Computed values

PBEsol on HSE06 geometries run on diamond-cubic Ge, Mg(Ge) center, at the measured lattice, charge -1, spin 1/2, about Cs symmetry, nucleus: Ge with 3 Ge at 2.42 to 2.44 Å and 1 Mg at 2.51 Å, 4.17 Å from the atom with the most spin, mean of 2 alike (remark: not fully relaxed; probably depends on the cell's size; sensitive to the k-mesh; the isotropic part lacks core polarization) finished: isotropic ⁷³Ge hyperfine coupling a = -3.76 MHz, axial ⁷³Ge hyperfine coupling b (A∥ = a + 2b) = -1.53 MHz
r2SCAN on HSE06 geometries run on zinc-blende SiGe, Ga(Si)–Ga(Si) pair, an ordered alloy, charge -1, spin 1/2, about C2v symmetry, nucleus: Ge with 3 Si at 2.39 to 2.40 Å and 1 Ga at 2.45 Å, 3.92 Å from the atom with the most spin, mean of 2 alike (remark: the cell is far too small for this state; the isotropic part lacks core polarization) finished: isotropic ⁷³Ge hyperfine coupling a = -7.39 MHz, axial ⁷³Ge hyperfine coupling b (A∥ = a + 2b) = -3.01 MHz